* W-site Ti at the commensurate WSi2(110)/TaN(0001) heterointerface, with tetragonal WSi2 and Ta-terminated TaN of WC type, most stable site, one solute atom per 0.71 nm², matched at 4:9 surface cells, rotated by 0.2°, TaN strained by 3.1% and 2.3%: r²SCAN (remark: an idealized interface, with no sites tried inside the TaN) minimum Ti-Si distance from the solute 2.56 Å, minimum Ti-Ta distance from the solute 2.56 Å, minimum Ti-W distance from the solute 3.21 Å, q_Bader of the Ti solute 1.09 e, Hirshfeld magnetic moment of the titanium solute 0.00 μ_B, Voronoi atomic volume of segregated Ti 14.6 Å3